Within optB88-vdW, monoclinic ZrPtS4 (No. 12) is found to have an energy of formation of -1.1 eV/atom.